First-principles data

When InSb3Te6 [P2_1/m] is calculated with r²SCAN+rVV10, the shear modulus G is 7.6 GPa, the Young's modulus (Y) is 20.6 GPa, the Poisson's ratio σ is 0.36, the ρ is 6.06 g/cm^3, the K is 22.1 GPa and the universal anisotropy is 8.7.